DFT results

We ran r2SCAN on LaCoPd2Ga4 [R-3m, No. 166] and found that its volume is 17.4 Å³ per atom.